Calculated properties

- La4MgIr (space group F-43m), r2SCAN structure: PBEsol + Boltzmann transport with a constant mean free path (remark: the same calculation in r2SCAN missed its lab check) low-field ordinary Hall constant at 295 K (positive if hole-like) -2.17 ×10⁻¹⁰ m³/C
- YB6 (space group Pm-3m), r2SCAN structure: r2SCAN + SOC + Boltzmann transport with a constant mean free path (remark: the same calculation in r2SCAN missed its lab check) low-field ordinary Hall constant at 295 K (positive if hole-like) -2.29 ×10⁻¹⁰ m³/C
- SrPd2As2 (space group I4/mmm), r2SCAN structure: r2SCAN + SOC + Boltzmann transport with a constant relaxation time (remark: the same calculation in r2SCAN missed its lab check on Hall coefficients for a constant mean free path; a component's sign depends on the scattering that is assumed) normal Hall coefficient at 295 K (low field along a, negative for n-type conduction) 0.297 ×10⁻¹⁰ m³/C, ordinary weak-field Hall coefficient at 295 K with the field along the c axis (negative for electron-like carriers) -0.725 ×10⁻¹⁰ m³/C, ordinary Hall effect (OHE) coefficient averaged over orientations at 295 K (weak field, negative for electrons) -0.044 ×10⁻¹⁰ m³/C
- Ni$_4$Sc$_3$Si$_4$ (space group Immm), r2SCAN-relaxed structure, a < b < c: HSE06 + Boltzmann transport with a constant mean free path (remark: the same calculation in r2SCAN missed its lab check; a component's sign depends on the scattering that is assumed) normal Hall coefficient at 295 K (low field along a, negative for n-type conduction) 4.84 ×10⁻¹⁰ m³/C, ordinary Hall effect (OHE) coefficient in a weak b-axis magnetic field at 295 K (negative for electrons) 4.10 ×10⁻¹⁰ m³/C, ordinary weak-field Hall coefficient at 295 K with the field along the c axis (negative for electron-like carriers) -0.159 ×10⁻¹⁰ m³/C, ordinary Hall effect (OHE) coefficient averaged over orientations at 295 K (weak field, negative for electrons) 2.93 ×10⁻¹⁰ m³/C
- Rh$_2$KAs$_2$ (space group I4/mmm), relaxed using the r2SCAN functional: r2SCAN + Boltzmann transport with a constant relaxation time (remark: this method missed its lab check on Hall coefficients for a constant mean free path; so anisotropic that a polycrystal's value can lie far from the mean) normal Hall coefficient at 295 K (low field along a, negative for n-type conduction) -1.99 ×10⁻¹⁰ m³/C, ordinary weak-field Hall coefficient at 295 K with the field along the c axis (negative for electron-like carriers) -5.63 ×10⁻¹⁰ m³/C, ordinary Hall effect (OHE) coefficient averaged over orientations at 295 K (weak field, negative for electrons) -3.20 ×10⁻¹⁰ m³/C
- Rh$_2$CsAs$_2$ (space group I4/mmm), relaxed using the r2SCAN functional: r2SCAN + Boltzmann transport with a constant relaxation time (remark: this method missed its lab check on Hall coefficients for a constant mean free path; so anisotropic that a polycrystal's value can lie far from the mean) normal Hall coefficient at 295 K (low field along a, negative for n-type conduction) -4.36 ×10⁻¹⁰ m³/C, ordinary weak-field Hall coefficient at 295 K with the field along the c axis (negative for electron-like carriers) -6.18 ×10⁻¹⁰ m³/C, ordinary Hall effect (OHE) coefficient averaged over orientations at 295 K (weak field, negative for electrons) -4.97 ×10⁻¹⁰ m³/C
- C15 Ir$_2$Sc (space group Fd$\bar{3}$m), relaxed using the r2SCAN functional: r2SCAN + Boltzmann transport with a constant mean free path (remark: this method missed its lab check; the lattice has imaginary phonons at 295 K in one or more functionals; the mean Hall coefficient's sign depends on the scattering that is assumed) low-field ordinary Hall constant at 295 K (positive if hole-like) 4.86 ×10⁻¹⁰ m³/C
- Cu$_4$Bi$_7$S$_{12}$ (space group C2/m), structure optimized with r2SCAN, axes chosen so that a > c > b: HSE06 + Boltzmann transport with a constant mean free path (remark: the same calculation in r2SCAN missed its lab check; a component's sign depends on the scattering that is assumed; so anisotropic that a polycrystal's value can lie far from the mean) ordinary Hall effect (OHE) coefficient averaged over orientations at 295 K (weak field, negative for electrons) -95.1 ×10⁻¹⁰ m³/C
- Mo (space group Im$\bar{3}$m), relaxed using the r2SCAN functional: r2SCAN + Boltzmann transport with a constant relaxation time (remark: this method missed its lab check on Hall coefficients for a constant mean free path; the mean Hall coefficient's sign depends on the scattering that is assumed) low-field ordinary Hall constant at 295 K (positive if hole-like) 0.875 ×10⁻¹⁰ m³/C
- CaAg2Ge2 (space group I4/mmm), r2SCAN structure: LAK + Boltzmann transport with a constant mean free path (remark: the same calculation in r2SCAN missed its lab check; the mean Hall coefficient's sign depends on the scattering that is assumed) normal Hall coefficient at 295 K (low field along a, negative for n-type conduction) 0.321 ×10⁻¹⁰ m³/C, ordinary weak-field Hall coefficient at 295 K with the field along the c axis (negative for electron-like carriers) -0.039 ×10⁻¹⁰ m³/C, ordinary Hall effect (OHE) coefficient averaged over orientations at 295 K (weak field, negative for electrons) 0.201 ×10⁻¹⁰ m³/C
- Li2AuSn (space group F-43m), r2SCAN structure: LAK + Boltzmann transport with a constant relaxation time (remark: the same calculation in r2SCAN missed its lab check on Hall coefficients for a constant mean free path) low-field ordinary Hall constant at 295 K (positive if hole-like) 2.21 ×10⁻¹⁰ m³/C
- Pb$_2$Rh$_3$Se$_2$ (space group R$\bar{3}$m), relaxed using the r2SCAN functional: PBEsol + Boltzmann transport with a constant mean free path (remark: the same calculation in r2SCAN missed its lab check; the mean Hall coefficient's sign depends on the scattering that is assumed) normal Hall coefficient at 295 K (low field along a, negative for n-type conduction) -5.60 ×10⁻¹⁰ m³/C, ordinary weak-field Hall coefficient at 295 K with the field along the c axis (negative for electron-like carriers) -0.737 ×10⁻¹⁰ m³/C, ordinary Hall effect (OHE) coefficient averaged over orientations at 295 K (weak field, negative for electrons) -3.98 ×10⁻¹⁰ m³/C
- MoRh$_2$O$_6$ (space group P4$_2$/mnm), relaxed using the r2SCAN functional: r2SCAN + SOC + Boltzmann transport with a constant relaxation time (remark: the same calculation in r2SCAN missed its lab check on Hall coefficients for a constant mean free path; it has a gap, or nearly one, in some functional, so may be no metal; the mean Hall coefficient's sign depends on the scattering that is assumed) normal Hall coefficient at 295 K (low field along a, negative for n-type conduction) -20.8 ×10⁻¹⁰ m³/C, ordinary weak-field Hall coefficient at 295 K with the field along the c axis (negative for electron-like carriers) -16.4 ×10⁻¹⁰ m³/C, ordinary Hall effect (OHE) coefficient averaged over orientations at 295 K (weak field, negative for electrons) -19.3 ×10⁻¹⁰ m³/C
- La$_5$B$_2$N$_6$ (space group C2/m), structure optimized with r2SCAN, axes chosen so that a > c > b: PBEsol + Boltzmann transport with a constant relaxation time (remark: the same calculation in r2SCAN missed its lab check on Hall coefficients for a constant mean free path; so anisotropic that a polycrystal's value can lie far from the mean) ordinary Hall effect (OHE) coefficient averaged over orientations at 295 K (weak field, negative for electrons) -22.2 ×10⁻¹⁰ m³/C
- YPdTl (space group P-62m), r2SCAN structure: r2SCAN + Boltzmann transport with a constant mean free path (remark: this method missed its lab check; a component's sign depends on the scattering that is assumed; the bands' parts of the mean Hall coefficient nearly cancel, so unequal scattering could change even its sign; so anisotropic that a polycrystal's value can lie far from the mean) normal Hall coefficient at 295 K (low field along a, negative for n-type conduction) -0.055 ×10⁻¹⁰ m³/C, ordinary weak-field Hall coefficient at 295 K with the field along the c axis (negative for electron-like carriers) 5.64 ×10⁻¹⁰ m³/C, ordinary Hall effect (OHE) coefficient averaged over orientations at 295 K (weak field, negative for electrons) 1.84 ×10⁻¹⁰ m³/C
- Zn$_2$La (space group Imma), crystal structure from r2SCAN, cell edges a, c, b in order of increasing length: LAK + Boltzmann transport with a constant relaxation time (remark: the same calculation in r2SCAN missed its lab check on Hall coefficients for a constant mean free path) normal Hall coefficient at 295 K (low field along a, negative for n-type conduction) 0.207 ×10⁻¹⁰ m³/C, ordinary Hall effect (OHE) coefficient in a weak b-axis magnetic field at 295 K (negative for electrons) -0.636 ×10⁻¹⁰ m³/C, ordinary weak-field Hall coefficient at 295 K with the field along the c axis (negative for electron-like carriers) 3.90 ×10⁻¹⁰ m³/C, ordinary Hall effect (OHE) coefficient averaged over orientations at 295 K (weak field, negative for electrons) 1.16 ×10⁻¹⁰ m³/C
- Rh$_2$SrGe$_2$ (space group I4/mmm), relaxed using the r2SCAN functional: r2SCAN + Boltzmann transport with a constant relaxation time (remark: this method missed its lab check on Hall coefficients for a constant mean free path; the mean Hall coefficient's sign depends on the scattering that is assumed) normal Hall coefficient at 295 K (low field along a, negative for n-type conduction) 4.82 ×10⁻¹⁰ m³/C, ordinary weak-field Hall coefficient at 295 K with the field along the c axis (negative for electron-like carriers) -4.32 ×10⁻¹⁰ m³/C, ordinary Hall effect (OHE) coefficient averaged over orientations at 295 K (weak field, negative for electrons) 1.77 ×10⁻¹⁰ m³/C
- BiNi$_2$Y$_5$ (space group I4/mcm), relaxed using the r2SCAN functional: HSE06 + Boltzmann transport with a constant relaxation time (remark: the same calculation in r2SCAN missed its lab check on Hall coefficients for a constant mean free path) normal Hall coefficient at 295 K (low field along a, negative for n-type conduction) 9.45 ×10⁻¹⁰ m³/C, ordinary weak-field Hall coefficient at 295 K with the field along the c axis (negative for electron-like carriers) -8.49 ×10⁻¹⁰ m³/C, ordinary Hall effect (OHE) coefficient averaged over orientations at 295 K (weak field, negative for electrons) 3.47 ×10⁻¹⁰ m³/C
- CrB-type AlZr (space group Cmcm), cell edges ordered a < c < b: r2SCAN + Boltzmann transport with electron-phonon scattering (remark: this method missed its lab check on Hall coefficients for a constant mean free path; so anisotropic that a polycrystal's value can lie far from the mean) normal Hall coefficient at 295 K (low field along a, negative for n-type conduction) 13.2 ×10⁻¹⁰ m³/C, ordinary Hall effect (OHE) coefficient in a weak b-axis magnetic field at 295 K (negative for electrons) 1.10 ×10⁻¹⁰ m³/C, ordinary weak-field Hall coefficient at 295 K with the field along the c axis (negative for electron-like carriers) 1.75 ×10⁻¹⁰ m³/C, ordinary Hall effect (OHE) coefficient averaged over orientations at 295 K (weak field, negative for electrons) 5.33 ×10⁻¹⁰ m³/C, phonon-limited Hall mobility at 295 K from direction-averaged transport coefficients 18 cm2/V·s
- Bi2Te3-type In$_2$Te$_3$ (space group R$\bar{3}$m), relaxed using the r2SCAN functional: HSE06 + Boltzmann transport with a constant mean free path (remark: the same calculation in r2SCAN missed its lab check; without dispersion, so weakly bound layers or chains may lie too far apart; so anisotropic that a polycrystal's value can lie far from the mean) normal Hall coefficient at 295 K (low field along a, negative for n-type conduction) -0.524 ×10⁻¹⁰ m³/C, ordinary weak-field Hall coefficient at 295 K with the field along the c axis (negative for electron-like carriers) -23.0 ×10⁻¹⁰ m³/C, ordinary Hall effect (OHE) coefficient averaged over orientations at 295 K (weak field, negative for electrons) -8.01 ×10⁻¹⁰ m³/C
- NaGe$_6$As$_6$ (space group C2/m), structure optimized with r2SCAN, axes chosen so that a > c > b: PBEsol + Boltzmann transport with a constant relaxation time (remark: the same calculation in r2SCAN missed its lab check on Hall coefficients for a constant mean free path; a component's sign depends on the scattering that is assumed; so anisotropic that a polycrystal's value can lie far from the mean) ordinary Hall effect (OHE) coefficient averaged over orientations at 295 K (weak field, negative for electrons) -8.91 ×10⁻¹⁰ m³/C
- CuZrSi (space group Pnma), DFT-r2SCAN optimised structure, b$_0$ < a$_0$ < c$_0$: PBEsol + Boltzmann transport with a constant relaxation time (remark: the same calculation in r2SCAN missed its lab check on Hall coefficients for a constant mean free path) normal Hall coefficient at 295 K (low field along a, negative for n-type conduction) 3.43 ×10⁻¹⁰ m³/C, ordinary Hall effect (OHE) coefficient in a weak b-axis magnetic field at 295 K (negative for electrons) 4.58 ×10⁻¹⁰ m³/C, ordinary weak-field Hall coefficient at 295 K with the field along the c axis (negative for electron-like carriers) 2.91 ×10⁻¹⁰ m³/C, ordinary Hall effect (OHE) coefficient averaged over orientations at 295 K (weak field, negative for electrons) 3.64 ×10⁻¹⁰ m³/C
- HfSn (space group P213), r2SCAN structure: r2SCAN + SOC + Boltzmann transport with a constant mean free path (remark: the same calculation in r2SCAN missed its lab check; the lattice has imaginary phonons at 295 K in one or more functionals) low-field ordinary Hall constant at 295 K (positive if hole-like) 1.89 ×10⁻¹⁰ m³/C
- beta-NbPd3 (space group Pmmn), r2SCAN structure, axes c < a < b: r2SCAN + SOC + Boltzmann transport with a constant mean free path (remark: the same calculation in r2SCAN missed its lab check; a component's sign depends on the scattering that is assumed; so anisotropic that a polycrystal's value can lie far from the mean) normal Hall coefficient at 295 K (low field along a, negative for n-type conduction) 2.90 ×10⁻¹⁰ m³/C, ordinary Hall effect (OHE) coefficient in a weak b-axis magnetic field at 295 K (negative for electrons) -2.33 ×10⁻¹⁰ m³/C, ordinary weak-field Hall coefficient at 295 K with the field along the c axis (negative for electron-like carriers) 4.49 ×10⁻¹⁰ m³/C, ordinary Hall effect (OHE) coefficient averaged over orientations at 295 K (weak field, negative for electrons) 1.68 ×10⁻¹⁰ m³/C